Calculated properties

compound; symmetry; system; theory; remark; work function [eV]
Ca3Ga2Pt4; #12; (010) facet, thickness t = 4.2 Å; DFT (r2SCAN); -; 3.48
In4SbSe3; #139; (100) facet, thickness t = 5.9 Å; DFT (PBEsol); -; 4.41
Po; Pm-3m; (311) surface, 6.0 Å film; DFT (PBEsol); -; 4.55
CuSbS; Pnma; (010) surface, 7.9 Å film; r2SCAN+D3(BJ); doubtful; 4.92
Ca3LaMg4; #123; (110) facet, thickness t = 13.8 Å; hybrid DFT (HSE06); -; 3.10
PS2SeZn; -; neutral Se_P in a sheet, calculated in a cell of 30 atoms; DFT (r2SCAN); doubtful: the cell, or its vacuum, may be too small for this result; 5.31
Ga4Mg2Zn3; #69; (110) facet, thickness t = 4.4 Å; BEEF-vdW; doubtful: the cells may differ in a second way, such as a distortion that only some of them made, so their differences needn't come from the stated change; 4.23
Ca3In3Pt2; #189; (10-10) facet, thickness t = 6.4 Å; v2-sregTM; -; 3.05
MgMnSc2; #123; (110) facet, thickness t = 4.5 Å; DFT (PBEsol); -; 3.35
ZrRhPdAl; I-4m2; (100) surface, 4.1 Å film; DFT (PBEsol); -; 3.65
Nb4Ru5Zn; #123; (110) facet, thickness t = 8.9 Å; DFT (r2SCAN); -; 4.51
Ag3Br2Cl2; #2; (110) facet, thickness t = 9.2 Å; vdW-DF2; -; 6.54
VW2; #139; (001) facet, thickness t = 18.5 Å; r2SCAN+rVV10+SOC; -; 4.34
Pt2B; Pnnm; (010) surface, 13.9 Å film; hybrid DFT (HSE06); -; 5.02
YZrP2; R-3m; (10-10) surface, 8.8 Å film; DFT (PBEsol); -; 3.88
Al3Ga2RuSc3; #189; (10-10) facet, thickness t = 11.4 Å; HSEsol; -; 3.75
BPt; #139; (100) facet, thickness t = 5.7 Å; HISS+SOC; doubtful; 4.97
half-Heusler GeIrTa; -; (110) facet, thickness t = 10.5 Å; DFT (PBEsol); -; 4.56
PPd6Sb2; #189; (10-10) facet, thickness t = 6.0 Å; hybrid DFT (HSE06); doubtful: the k-mesh, or the interpolation on it, may be too coarse; 4.56
AgAlLaY; #216; (110) facet, thickness t = 10.4 Å; r2SCAN+rVV10; -; 3.29
Ta2NbWC2; P3m1; (11-20) surface, 4.6 Å film; DFT (PBEsol); -; 3.74
AlCaSiZn2; -; (100) slab, t_film ≈ 12 Å, surface ∥ parent {100}_tet, Ba replacing the outermost Ca; DFT (r2SCAN); -; 3.18
CaHfNi2; P4/mmm; (110) surface, 6.8 Å film; OFR2; -; 3.24
Ir8Nb; #139; (110) facet, thickness t = 11.6 Å; DFT (PBEsol); -; 5.37
Au2Cu; #139; (001) facet, thickness t = 21.9 Å; v2-sregTM; -; 4.93
C2GaGeMo4; #187; (11-20) facet, thickness t = 4.6 Å; r2SCAN+SOC; -; 4.13
α-Sr2VO4; I4/mmm; (001) surface, 18.9 Å film; DFT (PBEsol); doubtful; 1.82
Mo2Ta; #123; (110) facet, thickness t = 9.0 Å; DFT (LDA); -; 4.77
Au2CoPdSn4; #12; (010) facet, thickness t = 8.3 Å; DFT (r2SCAN); -; 4.55
Al2Ga2Mn3; -; (100) slab, slab thickness of about 8 Å, indexed in the ordered cell, Al atoms nearest the surface replaced with Tl; DFT (LDA); -; 4.52
Ni3Sb2Sn2; #8; (010) facet, thickness t = 6.0 Å; DFT (r2SCAN); -; 4.54
MoP; -; (110) slab, ~8 Å thick, outermost P replaced by N; HSE12; -; 3.91